First-principles data

Q: What does r2SCAN meta-GGA give for Ni<sub>7</sub>Ti (Fm-3m)?
A: The avg. Bader charge (Ti) is 1.40 e and the avg. Bader charge (Ni) is -0.20 e.

Task: estimate the r2SCAN meta-GGA result for AlPd<sub>4</sub>NiAs (P4/mmm).
Answer: real permittivity ε′ at 633 nm -11 and Im(ε) at 633 nm 21

Q: What does r²SCAN+rVV10 give for VPd<sub>3</sub>Te<sub>4</sub> (R3m)?
A: The absolute value of the nuclear quadrupole coupling constant of vanadium is 4.53 MHz and the highest zero-field quadrupole resonance frequency of the V nuclei is 0.970 MHz.

Task: estimate the r²SCAN+rVV10 result for GaK<sub>2</sub>As<sub>2</sub> (P2<sub>1</sub>/c).
Answer: nearest-neighbour bond length d(Ga–As) 2.37 Å and nearest-neighbour bond length d(K–As) 3.22 Å

Q: What does r2SCAN meta-GGA give for Ru<sub>3</sub>La<sub>2</sub>Ge (R-3m)?
A: The interband ε<sub>2</sub> at 0.5 eV is 74, the interband ε<sub>2</sub> at 0.75 eV is 66, the interband ε<sub>2</sub> at 1 eV is 58, the interband ε<sub>2</sub> at 1.25 eV is 44, the interband ε<sub>2</sub> at 1.5 eV is 39 and the interband ε<sub>2</sub> at 2 eV is 21.

Q: What does r2SCAN meta-GGA give for InSc<sub>2</sub>Ge<sub>2</sub> (P4/mbm)?
A: The interband ε<sub>2</sub> averaged over 800–2500 nm is 31.

Q: What does r2SCAN meta-GGA give for LiCaMnH8 (I-4)?
A: The V<sub>zz</sub> at the Li nucleus is 0.032 ×10²¹ V/m², the EFG asymmetry (Li) is 0.00, the absolute value of the nuclear quadrupole coupling constant of lithium is 0.031 MHz, the highest zero-field quadrupole resonance frequency of the Li nuclei is 0.016 MHz, the V<sub>zz</sub> at the Ca nucleus is 1.29 ×10²¹ V/m² and the EFG asymmetry (Ca) is 0.00.

Q: What does r²SCAN+U give for Mn<sub>2</sub>NiO<sub>6</sub> (P-31m)?
A: The absorptance averaged over the solar spectrum in the opaque limit is 71 %, the luminous transmittance of a 10 nm thick film is 73 %, the hyperbolic spectral bandwidth Δ(ħω) is 0.00 eV and the interband ε<sub>2</sub> averaged over 800–2500 nm is 10.

Q: What does r²SCAN+rVV10 give for MgSiSe<sub>3</sub> (P2<sub>1</sub>/c)?
A: The mean atoms-in-molecules (AIM) basin volume for Mg is 7.0 Å^3, the mean atoms-in-molecules (AIM) basin volume for Si is 8.2 Å^3 and the mean atoms-in-molecules (AIM) basin volume for Se is 37.4 Å^3.

Q: What does r²SCAN+rVV10 give for Y<sub>2</sub>PbBr<sub>2</sub> (R-3m)?
A: The mean atoms-in-molecules (AIM) basin volume for Pb is 42.3 Å^3, the mean atoms-in-molecules (AIM) basin volume for Y is 17.0 Å^3 and the mean atoms-in-molecules (AIM) basin volume for Br is 40.0 Å^3.

Task: estimate the r²SCAN+U result for Mn<sub>5</sub>Ba<sub>5</sub>O<sub>14</sub> (Ama2).
Answer: mean atoms-in-molecules (AIM) basin volume for Ba 22.6 Å^3, mean atoms-in-molecules (AIM) basin volume for Mn 7.8 Å^3 and mean atoms-in-molecules (AIM) basin volume for O 12.8 Å^3

Q: What does r2SCAN meta-GGA give for Al<sub>2</sub>Zn<sub>3</sub>Ca (Cmcm)?
A: The interband ε<sub>2</sub> at 3 eV is 15 and the interband ε<sub>2</sub> at 5 eV is 4.2.